formula; symmetry; system; functional; remark; E_form [eV/atom]
Pt2InGaSi2; P-4m2, No. 115; superlattice with a 1 + 1 repeat; r2SCAN-L; doubtful: it includes the strain energy of another functional's geometry; -0.4
PbZnSe2; -; free-standing 2D crystal; mBEEF; doubtful: it includes the strain energy of another functional's geometry; -0.4